TiN(100) (clean surface), surface Ti atom (bonded to 5 N, and to O of the adsorbate; 0.1 Å above the adsorbate-free surface's top heavy atom; one of 2 alike) beside intact adsorbed MoO2Cl2, coverage 0.86 per nm² by r2SCAN on r2SCAN+rVV10 geometries → Q_Bader of Ti (ground state) 1.90 e, final-state partial charge on Ti from Bader analysis, including the charge of the core hole 1.55 e